First-principles data

| formula | system | theory | remark | result |
|---|---|---|---|---|
| gas-phase reaction TaH(NMe2)4 → Ta(NMe2)3 + HNMe2 | - | r2SCAN-D4//PBE0-D3(BJ) | not checked against measurements | enthalpy change of the reaction at 298 K 240.8 kJ/mol |
| Rh(CH3C(O)CHC(CH2)O)(C2H4)2 adsorbed on Rh(111) precovered with 23.5 B per nm² | cell cross-section 1.57 nm^2 | rev-vdW-DF2 | this method missed its lab check on clean surfaces; the surface itself rearranges; the layer rearranges into a lower form than its reference; the search may have missed a lower arrangement of the layer; it binds differently on the clean surface | coverage-induced change in adsorption energy from the clean surface (positive if weaker) -1.21 eV |